First-principles data

## F_O defect in amorphous InGaZnO<sub>4</sub>, site-averaged value
HSE06 (relaxed in HSE06) results
remark: a learned potential made the glass; not checked against measurements; some sites trap no further electrons; some of its traps are shallow in r2SCAN, and may ionise in a larger cell
transition level below conduction band (+1/-1): -0.75 eV